With r²SCAN, we obtain for RbBiGaF7 in P-1 a formation energy of -2.82 eV/atom.
With PBEsol, we obtain for orthorhombic La3Au4Ge4 in Pmmn a formation energy of -0.77 eV/atom.
With r2SCAN+rVV10, we obtain for orthorhombic PbVO3Br in Pca21 a formation energy of -2.00 eV/atom.
With r2SCAN+rVV10, we obtain for orthorhombic K2PtAs2 in Cmcm a formation energy of -0.60 eV/atom.